DFT results

compound  system  method  remark  Mo–Ga interatomic distance (4 closest Ga neighbours) [Å]  Mo–As interatomic distance (6 closest As neighbours) [Å]
zinc-blende gallium arsenide  point defect Moᵢ, electrically neutral  DFT (PBEsol)  from a small supercell, whose images affect the defect strongly  2.58  2.84